Calculated properties

Within DFT-HSE06, CuAgIn in Cc (remark: doubtful: the cell and its end members may not have kept one structure) is found to have an energy of mixing from Ag2In and Cu2In in the C2/c structure of 18.80 meV/atom.